{"compound": "hexagonal C2 Si1 Zr1", "space_group": "P63mc, #186", "system": "Ga_Si defect, 1/8 substitution", "method": "GGA-PBEsol", "remark": "doubtful", "mean dopant–neighbour distance over the 4 closest atoms [Å]": 2.082}